DFT results

Sn₂Se₃ (#166); SCAN; electronic density of states near the Fermi level (within about 0.2 eV): 0.317 states/eV per atom
LaNi₄Ag (#216); PBEsol+SOC; electronic density of states near the Fermi level (within about 0.2 eV): 1.083 states/eV per atom
Ta₂CSn (#166); r²SCAN; electronic density of states near the Fermi level (within about 0.2 eV): 0.548 states/eV per atom; Fermi velocity averaged over the Fermi surface: 5.604 10⁵ m/s; free-carrier plasma energy averaged over all directions: 6.058 eV; unscreened plasma energy in the basal plane: 6.020 eV; intraband plasma energy for polarisation parallel to the c axis: 6.134 eV; product of resistivity and electron mean free path, averaged over directions: 9.279 10⁻¹⁶ Ω m²
RbF₂ (#139), constrained to the CsF₂ lattice; LDA; electronic density of states near the Fermi level (within about 0.2 eV): 1.280 states/eV per atom; Fermi velocity averaged over the Fermi surface: 1.472 10⁵ m/s
HfTaGe (#46); r2SCAN+D3(BJ)-ATM+SOC; electronic density of states near the Fermi level (within about 0.2 eV): 0.478 states/eV per atom
V₃Cu (#65), at 20 gigapascals; WC; electronic density of states near the Fermi level (within about 0.2 eV): 0.824 states/eV per atom; Fermi velocity averaged over the Fermi surface: 3.547 10⁵ m/s
WPt (#51), constrained to the VPt lattice; r²SCAN (remark: doubtful: the average over energy may be far from the value at the Fermi level itself, and can even change the other way); electronic density of states near the Fermi level (within about 0.2 eV): 0.548 states/eV per atom
Co₂TiSi₂ (#139); MS2; electronic density of states near the Fermi level (within about 0.2 eV): 0.475 states/eV per atom